Simulation summary

Compound & Symmetry & Case & measured & Theory & Remark & Calculated band gap [eV] \\
\hline
ZnN$_{2}$O$_{6}$ & Pa-3, cubic & - & - & DFT (PBEsol) & - & 3.45 \\
Ti$_{2}$HfMoC$_{4}$ & P2/m, monoclinic & - & - & optB86b-vdW & - & 0.00 \\
t-ZrO$_{2}$ & - & - & band gap = 5.8 eV (tetragonal) & GW (G0W0 from PBE) & - & 5.58 \\
NaBiTe$_{2}$ & I4$_{1}$/amd, tetragonal & - & - & HSE06 hybrid DFT & - & 0.74 \\
BiVO$_{4}$ & P4/nbm, tetragonal & +2% equibiaxial strain in (001) & - & HSE06 hybrid DFT & - & 2.39 \\
HfZrTiS6 & - & 2D form & - & HSE03 & - & 1.46 \\
ordered Sn$_{0.125}$Ge$_{0.125}$Si$_{0.75}$O$_{2}$ & C2, monoclinic & - & - & HSE06@PBE & - & 5.86 \\
Mg4SnSiO8 & I-4 & - & - & HSEsol & - & 4.54 \\
AlBNP & P-6m2, hexagonal & uniaxial strain ε = +2% along [11-20] & - & PBE+D3 & doubtful: the gap is so narrow that the bands may be crossed or inverted & 0.14 \\
PbTiO3 & Amm2 & on the lattice of BaTiO3 & - & GW (G0W0 from LDA) & - & 3.56 \\
ordered Mg$_{0.5}$Zn$_{0.5}$SnO$_{2}$ & P4/nmm, tetragonal & - & - & rVV10 & - & 1.40 \\
ordered In$_{0.5}$Ga$_{0.5}$Se & P-6m2, hexagonal & - & - & PBE0@PBE & - & 1.74 \\
Nb2Se5 & I4/mmm & - & - & optB86b-vdW & - & 0.00 \\
ScB2N3 & P3m1 & - & - & GW (G0W0 from PBE) & - & 2.34 \\
ordered Sc$_{0.5}$Ga$_{0.5}$N & R-3m, rhombohedral & - & - & r2SCAN meta-GGA & - & 1.24 \\
ordered Sn$_{0.2}$Si$_{0.8}$ & Cm, monoclinic & -1% equibiaxial strain in (010) & - & WC & doubtful: the k-points may have missed a band edge, or a crossing of bands & 0.18 \\
Co$_{3}$NiCu$_{3}$Ag & P-6m2, hexagonal & - & - & DFT (PBEsol) & - & 0.00 \\
AsCoO3 & P4mm & at 5 GPa & - & DFT (PBE) & - & 0.00 \\
Ga2InSb2As & P3m1 & at 6 GPa & - & TASK & - & 1.21 \\
ordered ZnS$_{0.5}$Te$_{0.5}$ & P-4m2, tetragonal & -1.5% equibiaxial strain in (110) & unstrained ZnS0.5Te0.5 (alloy): band gap = 2.36 eV & PBE0@PBE & - & 2.46 \\
Co$_{3}$Au$_{3}$Sn$_{2}$ & P-6m2, hexagonal & - & - & PW91 & - & 0.00 \\
Na$_{2}$GeO$_{3}$ & Cmc2$_{1}$, orthorhombic & +2.25% equibiaxial strain in (001) & - & DFT (PBEsol) & - & 2.97 \\
wurtzite AlSb & P63mc & +2.25% biaxial strain in the (0001) plane & unstrained AlSb (zincblende, F-43m): band gap = 1.62 eV & MS2 & - & 1.07 \\
Sb$_{3}$GaSe$_{4}$Te$_{2}$ & - & two-dimensional crystal, biaxial in-plane strain ε = +6% & - & PBE0@PBE & - & 1.44 \\